Task: estimate the PET-OMAD-S+D3(BJ) (machine-learned potential) result for neutral antisite As on the Al sublattice (As(Al)) (site 2 of 2) in ordered In₀.₇₅Al₀.₂₅As (space group Pm) (32 atoms per supercell, pure elements as reference).
Answer: defect formation energy 2.0 eV

Measurements on bulk Bi2Te3 (R-3m) find a smallest direct gap of 0.18 eV.
Q: What does r2SCAN+D3(BJ) give for a 2D sheet of bismuth telluride (space group R3m) (2 monolayers)?
A: The theoretical Eg^dir is 0.889 eV.

Q: What does PBEsol give for Ba substituting for Sr (Ba(Sr)) in SrCuIn₃ (space group I4mm) (sublattice concentration 1/5)?
A: The substitutional energy is -0.1 eV.

Task: estimate the r²SCAN result for a (001)-oriented Ta₅NbW₆ surface (space group Immm) (13.6 Å slab).
Answer: mean nearest-neighbour distance 2.758 Å, distance between the top and bottom atomic planes of the slab 11.33 Å and smallest interatomic separation 2.739 Å

Q: What does LDA give for a (010)-oriented UCuO₄ surface (space group P2₁/c) (9.9 Å slab) (remark: doubtful: it includes the strain energy of another functional's geometry)?
A: The surface energy per unit area is 1.1 J/m².

Q: What does GAM give for ordered Zr₁.₅Ti₁.₅TaSi₄ (space group Pm)?
A: The DOS near EF (about ±0.4 eV) is 0.466 states/eV per atom.

Task: estimate the HSE12 result for a 2D sheet of MnGeTe₃ (space group R-3) (1 ML).
Answer: theoretical band gap 0.0 eV

Task: estimate the PBEsol+DMFT result for TaRuAu (space group I4mm).
Answer: highest long-lived on-site d-electron moment in the paramagnetic (PM) phase 0.103 μB, maximum instantaneous local moment of a d shell 1.487 μB and QP mass enhancement 1.129